DFT results

W (110), bare, reaction HfCp(NMe2)3 → C11H22HfN3* + H* (by C-H scission; HfCp(NMe2)3 = (cyclopentadienyl)tris(dimethylamido)hafnium) at a full inhibitor layer of HCOOH (bound by HCOOH → CHO2* + ½ H2; 7.4 per nm²), supercell area of 1.48 nm² by r2SCAN+rVV10 (remark: the inhibitors move aside, over an unknown barrier) -> reacting C-H distance at the transition state 1.51 Å, reacting H-W distance at the transition state 1.92 Å, reacting C-W distance at the transition state 3.31 Å